Task: estimate the PET-OMat-S (machine-learned potential) result for a neutral Ge vacancy in PbGe [F-43m] (32-atom cell, Pb-rich).
Answer: defect formation energy 0.96 eV

Task: estimate the PET-OMat-S (machine-learned potential) result for a neutral vacant Mo site (site 1 of 4) in ordered W0.375Mo0.625 [Pmmm, #47] (32-atom supercell, W-rich conditions).
Answer: defect formation energy 2.99 eV

Task: estimate the PET-OMat-S (machine-learned potential) result for a neutral S vacancy in a sheet of MoS2 (under +1.2% of biaxial strain in its plane, 36-atom cell, S-rich).
Answer: defect formation energy 2.87 eV

Task: estimate the GGA-PBEsol result for a neutral vacant N site (site 2 of 5) in Ga6N5As [P3m1, #156] (36-atom cell, chemical potentials of the pure elements).
Answer: defect formation energy 1.53 eV

Task: estimate the MACE-MPA-0 (machine-learned potential) result for a neutral Al-on-Sc antisite (site 3 of 3) in Sc7AlN8 [Cmmm] (32-atom cell, from the pure elements).
Answer: defect formation energy 2.36 eV

Task: estimate the GGA-PBE result for neutral antisite Si on the Pt sublattice in ZrPtSi [Pnma, #62] (24-atom cell, chemical potentials of the pure elements).
Answer: defect formation energy 2.15 eV

Q: What does AM05 give for a neutral Li interstitial in β-Si3N4 [P63/m] (42-atom cell, Si-rich) (remark: doubtful: it includes the strain energy of another functional's geometry)?
A: The defect formation energy is 2.15 eV.

Q: What does GGA-PBE give for a neutral vacant Mn site in MnFe2Ge [R-3m, #166] (32-atom cell, chemical potentials of the pure elements)?
A: The defect formation energy is 1.46 eV.

Q: What does MACE-MPA-0 (machine-learned potential) give for a neutral N self-interstitial in ordered Ga0.25Al0.75N [P-42m, #111] (-3% biaxial (001) strain, 32-atom supercell, elemental reference states)?
A: The defect formation energy is 4.34 eV.

Q: What does GGA-PBE give for a neutral vacant Te site (site 3 of 6) in a sheet of ScBiSb2Te6 (20-atom cell, chemical potentials of the pure elements) (remark: doubtful: it includes the strain energy of another functional's geometry)?
A: The defect formation energy is 1.92 eV.

Q: What does r2SCAN+SOC give for a neutral vacant Nb site in Nb2MoN3 [Cmcm, #63] (36-atom cell, chemical potentials of the pure elements) (remark: doubtful: it includes the strain energy of another functional's geometry)?
A: The defect formation energy is 0.61 eV.

Task: estimate the PET-OMat-S (machine-learned potential) result for a neutral vacant Zn site in ordered Mg0.75Zn0.25Se [R-3m, #166] (32-atom cell, chemical potentials of the pure elements).
Answer: defect formation energy 2.25 eV

Q: What does PET-OMat-S (machine-learned potential) give for a neutral H interstitial in LaAu [Cmcm] (under -0.5% of biaxial strain in the (001) plane, 24-atom cell, La-rich)?
A: The defect formation energy is -0.45 eV.

Task: estimate the PBEsol+D3(BJ) result for a neutral vacant N site (site 2 of 8) in ordered Si2.5Ge0.5N4 [Pm, #6] (28-atom cell, chemical potentials of the pure elements) (remark: doubtful: it includes the strain energy of another functional's geometry).
Answer: defect formation energy 5.27 eV

Q: What does GGA-PBEsol give for neutral antisite In on the Ga sublattice (next to 1 As and 3 P) in ordered In0.5Ga0.5P0.5As0.5 [P3m1, #156] (32-atom cell, chemical potentials of the pure elements) (remark: doubtful)?
A: The defect formation energy is 0.16 eV.

Task: estimate the RPBE result for a neutral In-on-Ga antisite in LuIn2GaO6 [R3] (40-atom cell, from the pure elements) (remark: doubtful: it includes the strain energy of another functional's geometry).
Answer: defect formation energy 1.04 eV